DFT results

* 3R-MoSSe, 2D sheet, thickness of 2 layers: r2SCAN+D3(BJ) ⟨dNN⟩ 2.446 angstrom, thickness excluding van der Waals radii 9.573 angstrom, mean interlayer distance 6.362 angstrom
* 6H-CdI2 in P-3m1, sheet, 2 layers: vdW-DF cleavage energy Ecl 0.20 J/m²
* Ti2SiGe in C2/m, (100) surface, 8.7 Å film: DFT-LDA (remark: doubtful: it includes the strain energy of another functional's geometry) γ_surf 1.37 J/m²
* rhombohedral HfSiC₂ in #160, neutral Si vacancy, periodic cell with 28 atoms: DFT (PBE) mean outward NN displacement Δr around the defect 0.447 angstrom, maximum host-atom displacement 0.545 angstrom
* orthorhombic In₂NAs in #31, (100)-oriented surface, 5.8 Å thick film: DFT (PBE) E_vac − E_CBM 4.52 eV
* triclinic Ga₃Al₃As₂Sb₄ in #1: r2SCAN meta-GGA cell length a 4.225 angstrom, lattice constant b 6.970 angstrom, unit-cell edge length c 11.16 angstrom
* monoclinic Sn₂Ge₄Se₃Te₃ in #8, Ga-for-Sn substitution, substitution level 1/6: r2SCAN meta-GGA calculated maximum gap around the Fermi energy 0.281 eV, calculated HOMO-LUMO energy gap ΔEHL 0.000 eV
* cubic Co in #225, (001)-oriented surface, 3.5 Å thick film: DFT (PBEsol) net magnetic moment μ 1.78 μ_B/atom
* orthorhombic ordered Hf₀.₅Ti₀.₅N in #59: DFT (PBE) mean atomic volume 10.8 A^3/atom
* rhombohedral HfNbC₂ in #166, (10-10)-oriented surface, 4.6 Å thick film: DFT (PBE) near-Fermi-level density of states (DOS, window half-width ≈ 0.2 eV) 0.570 states/eV per atom
* HfSi, (100) film, about 14 Å thick, with Zr for the outermost Hf: DFT (PBE) near-Fermi-level density of states (DOS, window half-width ≈ 0.2 eV) 0.526 states/eV per atom
* Li4C2P3N in Amm2: DFT (PBEsol) (remark: doubtful) hole eff. mass (directional harmonic avg.) 0.137 m_0
* HfTiGeSi3, (100) film, about 9 Å thick (on the ordered crystal's own axes), with Sn for the outermost Ge: DFT (PBEsol) calculated band gap 0.00 eV
* trigonal HfOTe in #156, (11-20)-oriented surface, 8.8 Å thick film: DFT (PBEsol) calculated band gap 1.08 eV
* WMo4C5 in Amm2, (010) surface, 7.2 Å film: DFT (PBEsol) near-Fermi-level density of states (DOS, window half-width ≈ 0.2 eV) 0.453 states/eV per atom
* tetragonal AgAu in #123: DFT (PBEsol) near-Fermi-level density of states (DOS, window half-width ≈ 0.4 eV) 0.262 states/eV per atom, GH 34.97 GPa, aggregate Young's modulus Y (VRH) 97.22 GPa, ω_max(Γ) of the simulation cell 169.6 cm⁻¹, enthalpy of mixing ΔH_mix with respect to pure Fm-3m silver and Fm-3m gold -62.06 meV/atom, VRH Poisson's ratio 0.390
* trigonal Mn₂FeSSe₂ in #156, neutral Se vacancy (next to 3 Fe and 3 Mn), periodic cell with 24 atoms: DFT (PBEsol) near-Fermi-level density of states (DOS, window half-width ≈ 0.4 eV) 0.796 states/eV per atom, spin polarisation near the Fermi level -16.68 %, net spin magnetisation per cell 38.52 μ_B, maximum site-projected spin moment 3.828 μ_B
* tetragonal ZnSO₄ in #82, (100)-oriented surface, 10.0 Å thick film: DFT (PBE) VBM depth below vacuum 8.29 eV
* tetragonal Ti₄CN₃ in #123, B-for-N substitution (site 2 of 2), substitution level 1/12: DFT (PBE) near-Fermi-level density of states (DOS, window half-width ≈ 0.4 eV) 0.337 states/eV per atom
* monoclinic Ga₅AlSb₃P₃ in #8: r2SCAN meta-GGA hole eff. mass (directional harmonic avg.) 0.124 m_0
* WSSe in P-3m1: DFT-LDA ΔHf -0.82 eV atom⁻¹
* Nb in Im-3m: DFT (PBE) cell length a 3.313 angstrom, density 8.484 g/cm3, ⟨dNN⟩ 2.869 angstrom, average bond length from Nb to its 8 closest atoms 2.869 angstrom; vs observed: a = 3.307 Å (bcc), density = 8.58 g/cm³ (bcc)
* trigonal TaSiC₂ in #156, N-for-C substitution (next to 1 Si and 3 Ta), substitution level 1/16: DFT (PBEsol) cell length a 3.202 angstrom, unit-cell edge length c 10.89 angstrom, average distance from the dopant site to its 4 nearest neighbors 2.006 angstrom, relative variation of the volume per atom -0.645 %
* 3C-SiC in #216, In-for-Si substitution, substitution level 1/27: PBEsol+D3 (remark: doubtful: it includes the strain energy of another functional's geometry) energy of substitution 4.41 eV